With HSE06, we obtain for a delafossite RhAgO2(0001) slab [R-3m] (top layer O, then Rh, from the bulk band edges) an electron affinity of 6.1 eV.
Calculations on a UAsP(101) slab [P4/nmm] (top layer P, then As) with r2SCAN yield a surface energy of 1.1 J/m2.
With r2SCAN with HSE06 band edges, we obtain for silicon incorporated on the antimony sublattice in weberite-type calcium pyroantimonate (4d site at (0.25, 0.25, 0.75)) (remark: further charges may be stable) a unpaired electrons (charge 0) of 1 and a unpaired electrons (charge -1) of 0.00.
With HSE06, we obtain for N on P's site next to a vacancy of P in zinc-blende GaP [F-43m] (remark: N_P–v_P(-3) can rearrange into a lower defect; N_P–v_P can rearrange into a lower defect) a net spin moment (charge -3) of 0 μB.
With r2SCAN+rVV10, we obtain for the neutral tellurium vacancy in vulcanite copper monotelluride (tellurium chemical potential at its upper limit) a unrelaxed formation energy of 1.85 eV and a change of net moment of 0.0 μB.
Calculations on zirconium incorporated on the lanthanum sublattice in CuLa3GeS7 [P63] with DD-RSH-CAM yield a transition level above valence band (+1/0) of 2.25 eV, a transition level below conduction band (+1/0) of 0.80 eV, a transition level above valence band (0/-3) of 2.89 eV and a transition level below conduction band (0/-3) of 0.16 eV.
With r2SCAN, we obtain for a chemically disordered alloy of Zr2.5Y2.5Si3 [P63/mcm] a volume of 22 Å³/atom.
Calculations on oxygen incorporated on the phosphorus sublattice in Mg2Si2As3P [C2] (defect formation energy minimized over growth conditions) with r2SCAN with HSE06 band edges yield a formation energy with Fermi level at valence band top (charge +1) of 1.29 eV, a formation energy with Fermi level at valence band top (charge 0) of 2.23 eV and a formation energy with Fermi level at valence band top (charge -1) of 3.44 eV.
Calculations on the neutral aluminum vacancy in AlMnFe2 [I4mm] (aluminum chemical potential at its upper limit) with r2SCAN yield a defect formation energy of 2.3 eV.
Calculations on the (001) surface plane of CaTa2O6 (calcium metatantalate) [C2/m] (top layer a half-occupied layer of Ca, then O, from the bulk band edges) with HSE06 yield an electron affinity of 0.3 eV.
With DD-RSH-CAM, we obtain for Cl on O's site in Ba2Ga6O11 [Pnnm] (site 4g at 0.06 0.3 0) (remark: further charges may be stable) a transition level above valence band (+1/-1) of 5.45 eV and a transition level below conduction band (+1/-1) of 0.83 eV.
With HSE06, we obtain for C on N's site next to Mg on Al's site in wurtzite AlN [P63mc] (remark: C_N–Mg_Al(+5) can rearrange into a lower defect; C_N–Mg_Al(+5) may not be converged; C_N(+5) may not be converged) a binding energy (positive if they attract) (C_N(+5) + Mg_Al(0) → C_N–Mg_Al(+5)) of 2.89 eV.